* adsorbate-free Ru(0001), surface Ru atom (bonded to 9 Ru, and to Ru of the adsorbate; level with the adsorbate-free surface's top heavy atom) beside intact adsorbed RuCp2, coverage 0.99 × 10¹⁴ cm⁻²: RPBE ΔSCF on r2SCAN+rVV10 geometries (remark: its lab check passed, but had no case like this; partly dissociated, with a bond stretched by over 18%; at best metastable, as a reacted form is lower) core-level Ru 3d5/2 binding energy (from the Fermi level, calibrated to one measured line) 279.65 eV, core-level Ru 3d5/2 binding-energy shift (relative to the substrate's own line) -0.35 eV
* pristine RuAl(110), surface Ru atom (bonded to 6 Al and 4 Ru, and to O of the adsorbate; 0.2 Å above the adsorbate-free surface's top heavy atom; one of 2 alike) beside intact adsorbed O2, coverage 1.00 × 10¹⁴ cm⁻²: RPBE ΔSCF on r2SCAN+rVV10 geometries (remark: its lab check passed, but had no case like this; its calibration, in a metal, may not carry over; at best metastable, as a reacted form is lower) core-level Ru 3d5/2 binding energy (from the Fermi level, calibrated to one measured line) 279.27 eV